Simulation summary

| Compound | System | Functional | Remark | Result |
|---|---|---|---|---|
| incorporated water (one molecule, as H2O or two hydroxyls) in low-density InGaZnO$_4$ glass (ρ = 4.75 g·cm⁻³) | charge 0, as two hydroxyls, with O bonded to Zn at 2.08 Å, Zn at 2.13 Å, Zn at 2.16 Å, and O bonded to Zn at 1.99 Å, In at 2.12 Å | r²SCAN | a learned potential made the glass | maximum harmonic wavenumber ν̃_max of the defect atoms, host held fixed 3714 1/cm; average Bader charge of those O atoms -1.26 e |
| N on O's site in amorphous In-Ga-Zn oxide (In:Ga:Zn = 1:4:1) | charge -1, as a nitride ion, with N bonded to Ga at 1.91 Å, Ga at 1.96 Å, Ga at 1.96 Å, Ga at 1.99 Å | r²SCAN | a learned potential made the glass | maximum harmonic wavenumber ν̃_max of the defect atoms, host held fixed 660 1/cm; Bader partial charge on that nitrogen -1.61 e |
| interstitial Cl in amorphous In-Ga-Zn oxide (In:Ga:Zn = 10:1:1) | charge -1, as a chloride ion, with Cl bonded to In at 2.68 Å, In at 2.75 Å, In at 2.82 Å | r²SCAN | a learned potential made the glass | maximum harmonic wavenumber ν̃_max of the defect atoms, host held fixed 216 1/cm; Bader partial charge on that chlorine -0.70 e |
| interstitial F in amorphous In-Ga oxide (In:Ga = 1:1) | charge -1, as a fluoride ion, with F bonded to Ga at 1.99 Å, In at 2.11 Å | r²SCAN | a learned potential made the glass | maximum harmonic wavenumber ν̃_max of the defect atoms, host held fixed 408 1/cm; Bader partial charge on that fluorine -0.79 e |
| substitutional N at the O site in a-InGaZnO with In:Ga:Zn = 1:1:2 | charge -1, as a nitride ion, with N bonded to Ga at 1.88 Å, Zn at 1.89 Å, Zn at 1.94 Å, In at 2.11 Å | r²SCAN | a learned potential made the glass | maximum harmonic wavenumber ν̃_max of the defect atoms, host held fixed 759 1/cm; Bader partial charge on that nitrogen -1.56 e |
| O_i defect in amorphous In-Ga oxide, cation ratio In:Ga = 1:5 | charge -2, as an oxide ion, with O bonded to Ga at 1.85 Å, Ga at 1.94 Å, Ga at 2.01 Å | r²SCAN | a learned potential made the glass | maximum harmonic wavenumber ν̃_max of the defect atoms, host held fixed 644 1/cm; Bader partial charge on that oxygen -1.30 e |
| substitutional Cl on the O site in amorphous In-Zn-O (In:Zn = 1:5) | charge +1, as a chloride ion, with Cl bonded to Zn at 2.51 Å, In at 2.60 Å, Zn at 2.62 Å, In at 2.63 Å | r²SCAN | a learned potential made the glass | maximum harmonic wavenumber ν̃_max of the defect atoms, host held fixed 273 1/cm; Bader partial charge on that chlorine -0.66 e |
| F on O's site in amorphous Ga-Zn oxide (Ga:Zn = 1:2) | charge -1, as a fluoride ion, with two electrons trapped near it, with F bonded to Zn at 2.13 Å, Zn at 2.13 Å, Zn at 2.25 Å | r²SCAN | a learned potential made the glass; in a larger cell the conduction band may take its electrons; the ion has left its site, so it's more like an interstitial near a neutral vacancy | maximum harmonic wavenumber ν̃_max of the defect atoms, host held fixed 265 1/cm; Bader partial charge on that fluorine -0.81 e |
| substitutional F at the O site in a-InGaZnO with In:Ga:Zn = 1:3:2 | charge -1, as a fluoride ion, with two electrons trapped near it, with F bonded to Ga at 1.83 Å, Zn at 2.09 Å | r²SCAN | a learned potential made the glass | maximum harmonic wavenumber ν̃_max of the defect atoms, host held fixed 502 1/cm; Bader partial charge on that fluorine -0.79 e |
| substitutional Cl on the O site in amorphous In-Ga-O (In:Ga = 2:1) | charge -1, as a chloride ion, with two electrons trapped near it, with Cl bonded to Ga at 2.34 Å, In at 2.54 Å, In at 2.58 Å | r²SCAN | a learned potential made the glass; in a larger cell the conduction band may take its electrons | maximum harmonic wavenumber ν̃_max of the defect atoms, host held fixed 282 1/cm; Bader partial charge on that chlorine -0.64 e |
| substitutional F at the O site in a-InGaZnO with In:Ga:Zn = 4:2:3 | total charge +1, fluoride configuration, first shell of F: Ga/In/In at 2.00/2.20/2.35 Å | r²SCAN | a learned potential made the glass | maximum harmonic wavenumber ν̃_max of the defect atoms, host held fixed 399 1/cm; Bader partial charge on that fluorine -0.80 e |
| substitutional F on the O site in amorphous In-Zn-O (In:Zn = 1:3) | charge +1, as a fluoride ion, with F bonded to Zn at 2.06 Å, In at 2.09 Å, Zn at 2.13 Å | r²SCAN | a learned potential made the glass | maximum harmonic wavenumber ν̃_max of the defect atoms, host held fixed 419 1/cm; Bader partial charge on that fluorine -0.79 e |
| substitutional N at the O site in a-InGaZnO with In:Ga:Zn = 2:1:2 | charge -1, as a nitride ion, with N bonded to Ga at 1.93 Å, Ga at 1.94 Å, In at 2.07 Å, In at 2.18 Å | r²SCAN | a learned potential made the glass | maximum harmonic wavenumber ν̃_max of the defect atoms, host held fixed 700 1/cm; Bader partial charge on that nitrogen -1.58 e |
| Cl on O's site in amorphous In-Ga-Zn oxide (In:Ga:Zn = 2:1:1) | charge +1, as a chloride ion, with Cl bonded to In at 2.60 Å, In at 2.61 Å, In at 2.68 Å | r²SCAN | a learned potential made the glass | maximum harmonic wavenumber ν̃_max of the defect atoms, host held fixed 236 1/cm; Bader partial charge on that chlorine -0.66 e |